DFT results

4H-carborundum, Mg(Si)–Mg(Si) complex, lowest-energy structure taken separately for each charge | DFT-HSE06 (remark: the spin is unsure; not checked against measurements) | transition level above valence band (0/-1) 0.69 eV | pressure coefficient of the transition level's height above the valence band (0/-1) 1 meV/GPa | pressure coefficient of the transition level's depth below the conduction band (0/-1) 1 meV/GPa
rhombohedral Bi2Se3 (R-3m), Br on Se's site, on the 6c site with 3 Bi neighbours at a mean 2.85 Å | r2SCAN+rVV10 with HSE06 band edges + a hydrogenic model with r2SCAN's band mass (remark: spin-orbit coupling matters here, and is left out; this method missed its lab check) | transition level above valence band (+1/0) 0.81 eV | transition level below conduction band (+1/0) 0.00 eV
hafnium zirconate (HfZrO4) (#4), Pd(Hf), alloy with ordered site occupancies | r2SCAN with HSE06 band edges (remark: less sure for a partly filled d or f shell; the host's gap may be too narrow) | transition level above valence band (+1/0) 0.88 eV | transition level below conduction band (+1/0) 4.83 eV | transition level above valence band (0/-1) 2.12 eV | transition level below conduction band (0/-1) 3.59 eV | transition level above valence band (-1/-2) 2.89 eV | transition level below conduction band (-1/-2) 2.81 eV
ferroelectric LiNbO3 (R3c), Er on Li's site | r2SCAN with HSE06 band edges + a polaron self-interaction correction (remark: the host's gap is unsure; 4f levels left out) | transition level above valence band (+2/+1) 4.41 eV | transition level below conduction band (+2/+1) 0.62 eV